| formula | symmetry | system | theory | work function Φ [eV] |
|---|---|---|---|---|
| Ni₂FeMn(100) | I-4m2, tetragonal | film thickness 3.6 Å | LDA | 3.71 |
| Hf₄ScN₅(001) | I4/m, tetragonal | film thickness 6.8 Å | PBE | 2.22 |